Computed values

With r2SCAN+rVV10, we obtain for a vacuum-separated HfO$_{2}$ (001) slab containing 12 cation planes and constructed from the non-centrosymmetric orthorhombic structure (space group Pca2_1) (spontaneous polarization along c, positive termination takes up 1 OH⁻ and negative termination 1 H⁺, both per 26 Å²) (remark: not checked against measurements) an ECN of cation layer 7 from the P+ surface of 6.8, an ECN of cation layer 8 from the P+ surface of 6.8, an ECN of cation layer 9 from the P+ surface of 6.8, an ECN of cation layer 10 from the P+ surface of 6.8, an ECN of cation layer 11 from the P+ surface of 6.7 and an ECN of cation layer 12 from the P+ surface of 5.8.
Calculations on an isolated 1.79 nm thick (110) slab of W (tungsten) (Im$\bar{3}$m) (8 ML, T = 300 K, I ∥ [1$\bar{1}$$\bar{1}$]) with r2SCAN meta-GGA (remark: not checked against measurements) yield a Sharvin conductance per unit width of 23.5 G₀/nm, a ballistic conductance per unit cross-sectional area of 1.01 ×10¹⁵ S/m², a per-area ballistic conductance ratio (G/A)/(G/A)_bulk of 1.22 and a σ/σ$_{bulk}$ in the constant relaxation time approximation with τ = τ$_{bulk}$ of 0.988.
With DFT (PBEsol), we obtain for the jump of one host Al atom into a neighboring Al vacancy in Al3Ta (I4/mmm) (2.71 Å jump with fractional vector -0.5, -0.5, 0, from the 4d Al site to an equivalent one, D022 structure) (remark: not checked against measurements) a migration barrier of 0.57 eV.
With B2GP-PLYP-D3(BJ)//ωB97X-D3(BJ), we obtain for the gas-phase dissociation GaCl2(StBu) → GaCl(StBu) + Cl (remark: not checked against measurements) a BDE(0 K) of 4.19 eV.
With transition-state theory on HSE06-D3(BJ) on r2SCAN+rVV10 geometries, we obtain for NO/SiO$_{2}$ (single molecule on a pristine free-standing hexagonal bilayer) (remark: not checked against measurements; rough, by a factor of ten or more; no tunnelling) a log10 of the through-sheet barrier-crossing rate (s⁻¹ per pore, from the gas phase at 1 bar, 25 °C) of -6.7 and a log10 of the through-sheet barrier-crossing rate (s⁻¹ per pore, from the gas phase at 1 bar, 400 °C) of -0.2.
With RPBE//rev-vdW-DF2, we obtain for Al(CH$_{3}$)$_{3}$F(a) → Al(CH$_{3}$)$_{3}$(a) + F(a) on the Ru(0001) facet (remark: this method puts whole depositions too far uphill; a bond is so stretched that an adsorbate may be little more than its pieces; a pose with a barely broken bond is lower) a ΔE$_{rxn}$ (species adsorbed separately) of 1.46 eV.
With ωB97M-V//r2SCAN+rVV10, we obtain for the reaction Si2H5* → SiH* + SiH4(g) (elimination from an adsorbed fragment; the group's SiH3 leaves with one of its own H atoms) at the two atoms of one dimer (Si-Si2H5 and Si-H) on otherwise H-covered Si(001)-2×1 (2.36 nm² cell) (remark: not checked against measurements) an E$_{a}$ of 1.74 eV, a reverse barrier from the adsorbed products of 0.05 eV and an energetic span of the reaction path, desorption included (largest rise from any state to a later one) of 2.01 eV.
Calculations on the first transition state in the aqueous cleavage of the Si-F bond of Si(OSiH3)3-F (a cluster model of fluorinated SiO2) by NH3 (3 further explicit waters, etchant at 1 mol/L, associative path; at this point: Si-N forms) with ωB97M-V/SMD//B3LYP-D4 yield a Wiberg bond order (WBO) of the silicon–fluorine bond to the leaving group of 0.54, an IAO charge on the central Si atom of 1.95 e, a q$_{IAO}$(leaving F) of -0.60 e and a Wiberg index of the developing Si···N bond of 0.19.
With HISS, we obtain for V$_\text{Si}$-F$_\text{C}$ in 4H-silicon carbide (P6$_{3}$mc) (on the hexagonal site of Si and the quasi-cubic site of C, magnetic moment 1 μB at charge -2 and 0 μB at charge -3, metastable configuration at charge -3) (remark: such values missed their lab check) a vertical electron photoionization energy of the defect in charge state -3 of 0.91 eV and an E$_{em}$^vert (h⁺ capture, initial q = -3) of 2.78 eV.
With binary-encounter-Bethe (BEB) theory on Hartree-Fock orbitals with an ωB97M-V threshold, we obtain for gaseous ZrF3(NH2) (name: amidotrifluorozirconium) (remark: not checked against measurements; Hartree-Fock's electronic state may differ from DFT's) an electron-impact total ionization cross section (TICS) at 100 eV of 8.48 Å², an electron-impact total ionization cross section (TICS) at 200 eV of 7.64 Å², an electron-impact total ionization cross section (TICS) at 500 eV of 4.97 Å² and an electron-impact total ionization cross section (TICS) at 1000 eV of 3.14 Å².
With DD-r2SCAN, we obtain for Ti on Si's site in Si2N2O (Cmc21) (in its lowest form at each charge) (remark: not checked against measurements) a relaxation volume ΔV$_{rel}$ of the 0 charge state of 8.4 Å3, a slope of the defect formation energy versus biaxial strain in the (001) plane (tensile positive) for charge state 0 of -146 meV/% and a ∂E$_{form}$/∂ε for [100] uniaxial loading with free lateral relaxation, tensile strain positive, charge 0 of -75 meV/%.
Calculations on S_Mo point defect in 1L Janus MoSSe (2H), free-standing with dielectric-dependent range-separated hybrid r2SCAN (remark: such values missed their lab check) yield a (+1/0) donor level above the valence band of 0.54 eV, a (+1/0) donor level below the conduction band of 2.05 eV, an ε(+1/0) vs. vacuum of -5.79 eV, a (0/-1) acceptor level above the valence band of 1.67 eV, a (0/-1) acceptor level below the conduction band of 0.92 eV and an ε(0/-1) vs. vacuum of -4.67 eV.
Calculations on an In atom (bonded to 4 O; 3.22 Å from the defect) at an O vacancy holding one H (charge +1; as H on metal; the missing O was bonded to 3 In and 1 Ga; nearest metals In at 2.1 Å, Ga at 2.1 Å, In at 2.4 Å, In at 2.6 Å and In at 3.3 Å) in amorphous indium gallium oxide with an atomic In:Ga ratio of 2:1 with r2SCAN meta-GGA (remark: such values missed their lab check, which had only other elements; a learned potential made the glass) yield a quadrupole coupling constant C_Q of ¹¹⁵In of 111 MHz and a quadrupolar asymmetry parameter η$_{Q}$ of 0.52.
Calculations on the point defect F$_\text{i}$ in α-aluminium oxide (R$\bar{3}$c) (charge state -1, free-carrier scattering neglected, directionally averaged) with PBEsol (partly with r2SCAN force constants) + T-matrix and Boltzmann transport (remark: the same calculation in r2SCAN missed its lab check on dopants that give free carriers; the defect's scattering is probably a little low) yield a defect concentration for a 10% reduction in lattice thermal conductivity at room temperature of 5.3e+19 cm⁻³.
Calculations on gas-phase cleavage of the parent ion RuOCl₂⁺ into the fragment ion RuCl₂⁺ and atomic O with ωB97M-V//ωB97X-D3(BJ) (remark: not checked against measurements) yield an energy change on dissociation at 0 K of 3.82 eV.
With r2SCAN-D4//ωB97X-D3(BJ), we obtain for the electron-induced heterolysis SiF(NH$_{2}$)$_{2}$ → SiF(NH$_{2}$)⁺ + NH$_{2}$⁻ in the gas phase (remark: not checked against measurements) a thermochemical threshold E$_{th}$(0 K) of 11.14 eV.
Calculations on Au3Zn (Cmce) (r2SCAN structure, axes c < b < a) with r2SCAN+SOC + Boltzmann transport with a constant mean free path (remark: the same calculation in r2SCAN missed its lab check) yield a n$_{H}$(295 K) from the magnitude of the mean Hall coefficient of 1.35 ×10²² cm⁻³ and a μ$_{Hall}$/ℓ (T = 295 K, MFP ℓ in nm) of 2.28 cm² V⁻¹ s⁻¹.
Calculations on the gas-phase dissociative ionization e⁻ + AlMe(NH2)2 → Al(NH2)2 + CH3⁺ + 2 e⁻ with CCSD(T)//ωB97X-D3(BJ) (remark: not checked against measurements) yield a thermochemical threshold E$_{th}$(0 K) of 13.44 eV.
Calculations on an O atom (bonded to 4 In; 2.66 Å from the defect) at an O vacancy holding one H (charge -1; as H on metal; the missing O was bonded to 3 In; nearest metals In at 1.8 Å, In at 2.0 Å, In at 2.5 Å, Zn at 2.6 Å and In at 3.6 Å) in amorphous multicomponent oxide with In, Ga and Zn cations in a mole ratio of 3:1:1 with HSE06 on r2SCAN geometries (remark: such values missed their lab check; a learned potential made the glass; metals trap two of the electrons, and in HSE06 such forms are almost never as stable as charge +1) yield a ¹⁷O quadrupole coupling C_Q (eQV_zz/h) of -2.19 MHz.
With RPBE + transition-state theory with r2SCAN vibrations, we obtain for the Al adatom on Al/Nb-terminated D022 Al3Nb(112) (ideal cut) (remark: the same calculation in r2SCAN missed its lab check on pure metals' adatoms; uses lower magnetic states in which it wasn't relaxed) a log10 of the defect diffusivity along [11$\bar{1}$] in cm²/s at 300 °C of -4.0, a lg(δD) for surface mass transport parallel to [11$\bar{1}$], δD in cm³/s, T = 100 °C, stoichiometric crystal of -22.3, a lg(δD) for surface mass transport parallel to [11$\bar{1}$], δD in cm³/s, T = 300 °C, stoichiometric crystal of -17.9 and a lg(δD) for surface mass transport parallel to [11$\bar{1}$], δD in cm³/s, T = 400 °C, stoichiometric crystal of -16.7.
Calculations on an In atom (bonded to 6 O at 2.07 to 2.28 Å) in InGaZnO$_{4}$ in the amorphous state (undefected host, quenched structure no. 6) with r2SCAN with semicore states (remark: such values missed their lab check, which had only other elements; a learned potential made the glass) yield a quadrupole coupling constant C_Q of ¹¹⁵In of 198 MHz.
With r2SCAN meta-GGA, we obtain for an O atom (bonded to 4 In; 3.25 Å from the defect) at an O vacancy holding one H (charge +1; as H on metal; the missing O was bonded to 3 In; nearest metals In at 2.2 Å, In at 2.2 Å, In at 2.3 Å, In at 3.8 Å and In at 3.8 Å) in In$_{2}$O$_{3}$ in the amorphous state (remark: not checked against measurements; a learned potential made the glass; without the cell's charged background, about 0.2 eV higher per unit of positive charge; with the core hole its sign may differ) an initial-state ΔBE(O 1s) vs. the O mean in the defect-free film of 0.08 eV and an initial-state ΔBE(O 1s) vs. the same atom without the defect of 0.16 eV.
With r2SCAN+rVV10, we obtain for one N2 molecule in organosilicate glass (SiCOH) with one methyl group to each Si (modelled as Si22C22O33H66) (at one cell's bottleneck, centred 1.81 Å from the nearest atom of the undisturbed glass, closest contact N to H 2.46 Å, at the transition state) (remark: the glass is a bond-switching model; one of the path's saddles is unconfirmed, so the barrier may be too low) a harmonic vibrational frequency of the guest's highest mode with the glass atoms frozen of 2500 1/cm, a 2nd highest guest harmonic frequency in the frozen-host approximation of 180 1/cm, a 3rd highest harmonic frequency of the guest (host atoms fixed) of 170 1/cm, a 4th highest harmonic normal-mode frequency of the gas species with the glass network fixed of 120 1/cm and a 5th highest harmonic normal-mode frequency of the gas species with the glass network fixed of 100 1/cm.
Calculations on gaseous InMe2(CH2tBu) (name: dimethyl(neopentyl)indium) with binary-encounter-Bethe (BEB) theory on Hartree-Fock orbitals with an ωB97M-V threshold (remark: not checked against measurements) yield an electron-impact total ionization cross section (TICS) at 70 eV of 23.5 Å², an electron-impact total ionization cross section (TICS) at 100 eV of 22.9 Å², an electron-impact total ionization cross section (TICS) at 200 eV of 18.2 Å², an electron-impact total ionization cross section (TICS) at 500 eV of 10.8 Å² and an electron-impact total ionization cross section (TICS) at 1000 eV of 6.58 Å².